Calculated properties

HSE06 + transition-state theory with a kT/h prefactor predicts that a regular O atom near the interface of SiO2 on Si0.5Ge0.5(001) strained to Si (0.5 Å into the amorphous SiO2 from interface 1, total charge +1, reaction: H in a bond of the channel → H on the interface's O) (remark: one path at one site in one model; not checked against measurements) has a log10 of the zero-point-corrected reverse rate per second (at 125 °C) of -1.9 and a log10 of the zero-point-corrected reverse rate per second (at 400 °C) of 4.4.
HISS + transition-state theory with a kT/h prefactor gives a Si dangling bond (backed by two Si and one Ge, a model of the Pb1 centre) near the interface of SiO2 on Si0.75Ge0.25(001) pseudomorphic to Si (1.0 Å into the Si0.75Ge0.25 from interface 1, total charge 0, reaction: Si-H + NH3 → Si-NH2 + H2) (remark: one path at one site in one model; the bonds that change differ from those named; an end point may not be fully relaxed; not checked against measurements) a log10 of the zero-point-corrected reverse rate per second (at 125 °C) of -11.9 and a log10 of the zero-point-corrected reverse rate per second (at 400 °C) of -1.5.
RPBE + transition-state theory with a kT/h prefactor gives a Si DB (back bonds: 2 Ge, 1 O) near the HfO2/SiO2/Si0.75Ge0.25(001) interface (Si0.75Ge0.25 pseudomorphic to Si) (0.4 Å into the Si0.75Ge0.25 from interface 4, the lower (001) face of Si0.75Ge0.25 against SiO2, total charge 0, reaction: Si• + HF → Si-F + H) (remark: one path at one site in one model; the released atom ends up bonded, not free; an end point may not be fully relaxed; more than one step, with one saddle converged; not checked against measurements) a log10 of the zero-point-corrected reverse rate per second (at 125 °C) of -13.7 and a log10 of the zero-point-corrected reverse rate per second (at 400 °C) of -2.6.
r2SCAN + transition-state theory with a kT/h prefactor predicts that a regular O atom near the interface of SiO2 on the polar faces of 4H-SiC (0.9 Å into the amorphous SiO2 from interface 1, the Si face, (0001), of 4H-SiC against SiO2, total charge +1, reaction: H in a bond of the channel → H on the interface's O) (remark: one path at one site in one model; not checked against measurements) has a log10 of the zero-point-corrected reverse rate per second (at 125 °C) of 0.9 and a log10 of the zero-point-corrected reverse rate per second (at 400 °C) of 6.0.
RPBE + transition-state theory with a kT/h prefactor gives a regular Si-Si bond near the interface of SiO2 on relaxed Si0.25Ge0.75(001) (0.7 Å into the Si0.25Ge0.75 from interface 2, total charge 0, reaction: Si-Si + NH3 → Si-NH2 + H-Si) (remark: one path at one site in one model; an end point may not be fully relaxed; not checked against measurements) a log10 of the zero-point-corrected reverse rate per second (at 125 °C) of -11.5 and a log10 of the zero-point-corrected reverse rate per second (at 400 °C) of -1.3.